First-principles data

CoFePSSb2 (space group Pm), (1,1) superlattice by DFT (PBEsol) -> mean nearest-neighbour (NN) distance of cobalt for a coordination number of 6 2.380 angstrom, mean nearest-neighbour (NN) distance of iron for a coordination number of 6 2.380 angstrom